According to rev-vdW-DF2, the band of the wag of NH2 bonded to Hf and Si (the 4th highest in wavenumber of 4 such; one mode per cell) at the reacting site after the step N-H* + HfBr4 → N-HfBr3* + HBr on (0001) face of beta-Si3N4 carrying 6.0 NH2 sites and 6.0 NH sites per nm² (1.5 nm² cell) (remark: such values missed their lab check in r2SCAN+rVV10; the product may have lower forms; less sure, as it couples to atoms that were held) has a harmonic wavenumber of 746 cm-1.
According to GGA-PBEsol, the band of the antisymmetric deformation of CH3 bonded to Si (6 modes per cell) at the reacting site before the step O-SiMe3* + HfCl4 → O-HfCl3* + SiMe3Cl (earlier: SiMe3(NMe2) binds at O-H and loses NMe2 as HNMe2) on low-cristobalite SiO2(101) (single-silanol coverage: 4.9 nm⁻²) (1.6 nm² cell) (remark: such values missed their lab check in r2SCAN+rVV10) has a harmonic wavenumber (intensity-weighted mean) of 1388 cm-1.
According to r²SCAN+rVV10, the band of the Si-C stretch of CH bonded to two C and Si (mixed with the motion of the slab's own bonds; one mode per cell) at the reacting site after the step Si-H* + CoCp2 → Si-C5H5* + CoH(C5H5) on 2×1-reconstructed (100) face of silicon with one hydrogen atom chemisorbed on every dimer atom (1.2 nm² cell) (remark: the product may have lower forms; less sure, as it couples to atoms that were held) has a harmonic wavenumber of 458 cm-1 and a harmonic wavenumber with D in place of H of 429 cm-1.
At the r²SCAN+rVV10 level, the band of the C-C stretch of CH bonded to two C and Ru (mixed with the skeletal bend at Ru bonded to two C and 9 Ru; bend of CH bonded to two C and Ru; the 3rd highest in wavenumber of 4 such; one mode per cell) at the reacting site after the step C5H5* → C5H4* + H* (earlier: Cp is adsorbed alone) on bare Ru(0001) (1.0 nm² cell) (remark: such values missed their lab check in r2SCAN+rVV10; the product may have lower forms) shows a harmonic wavenumber of 1009 cm-1 and a harmonic wavenumber with D in place of H of 966 cm-1.
At the rev-vdW-DF2 level, the band of the bend of OH bonded to two Hf (mixed with the antisymmetric Hf-O stretch of OH bonded to two Hf; symmetric Hf-O stretch of OH bonded to two Hf; the 4th highest in wavenumber of 5 such; one mode per cell) at the reacting site before the step O-H* + HfCl4 → O-HfCl3* + HCl on (001) facet of monoclinic HfO2 hydroxylated to 7.6 bridging OH sites per nm² (1.1 nm² cell) (remark: such values missed their lab check in r2SCAN+rVV10; less sure, as it couples to atoms that were held) shows a harmonic wavenumber of 474 cm-1.
According to rev-vdW-DF2, the band of the rock of CH2 bonded to C and Ru (mixed with the twist of CH2 bonded to C and Ru; rock of CH3 bonded to C; the highest in wavenumber of 3 such; one mode per cell) at the reacting site after the step Ru(dmbd)(CO)3 → Ru(dmbd)(CO)2* + CO (dmbd = 2,3-dimethylbutadiene) on hydroxylated alpha-Al2O3 (0001) carrying 15.3 × 10¹⁴ bridging OH/cm² (1.4 nm² cell) (remark: such values missed their lab check in r2SCAN+rVV10; the product may have lower forms) has a harmonic wavenumber of 1178 cm-1.
According to r²SCAN, a defect pair of F at an interstitial site and a Ca-on-Ga substitution in wurtzite GaN (charge -2, Cs symmetry, local vibrational mode: the 2nd highest of 8 found about its light atoms, mostly of atoms other than the defect's F) (remark: further local modes may be missing) has a harmonic wavenumber of 796 cm-1.
At the PBEsol at r²SCAN's lattice level, a defect pair of a Si-on-In substitution and a C-on-P substitution in zinc blende InP in F-43m, #216 (charge 0, C3v symmetry, local vibrational mode: the 2nd highest of 6 found about its light atoms, 2-fold degenerate) (remark: further local modes may be missing) shows a harmonic wavenumber (64-site cell, one k-point) of 475 cm-1.
According to HSE06 at r²SCAN's lattice, a defect pair of a B-on-C substitution and an Al-on-Si substitution in 4H-SiC in P6_3mc, #186 (4H polytype, charge +4, C3v symmetry, local vibrational mode: the highest of 2, mostly of atoms other than the defect's B, 2-fold degenerate, in a phonon gap) (remark: its lab check passed, but had no case like this) has a harmonic wavenumber of 690 cm-1.
At the r²SCAN+rVV10 level, the band of the Mo-Ge stretch of Ge bonded to three Ge and Mo (mixed with the motion of the slab's own bonds; one mode per cell) at the reacting site after the step MoO2Cl* → MoO2* + Cl* (earlier: MoO2Cl2 dissociates at its bond to Cl) on bare Ge(100), with buckled dimers (p(2×2)) (1.3 nm² cell) (remark: the product may have lower forms) shows a harmonic wavenumber of 320 cm-1.
At the RPBE at r²SCAN's lattice level, Ti on In's site next to interstitial O in bixbyite In2O3 in Ia-3 (charge -1, C1 symmetry, local vibrational mode: the highest of 4) (remark: its lab check passed, but had no case like this) shows a harmonic wavenumber of 787 cm-1.